Calculated properties

Within r2SCAN+rVV10, the (110) HfN₄Ti₂Zr surface (P4mm, no. 99) (8.8 Å slab) is found to have a workfunction of 2.3 eV. Within rVV10, Sb₂SnTe₄ (R3̄m, no. 166) is found to have a computed ε(lowest unoccupied) − ε(highest occupied) of 0.099 eV.